First-principles data

crystal, system, method, remark, ¹⁷O NMR quadrupolar coupling parameter C_Q [MHz]
a-Ga-Zn-O (cation ratio Ga:Zn = 2:1), "O atom (bonded to 2 Ga and 2 Zn; 3.64 Å from the defect) at interstitial H (charge -1; as a hydroxyl; nearest metals Ga at 2.5 Å, Zn at 2.5 Å, Ga at 2.5 Å, Ga at 2.7 Å and Ga at 2.8 Å)", HSE06 on r2SCAN geometries, such values missed their lab check; a learned potential made the glass; metals trap two of the electrons, 2.67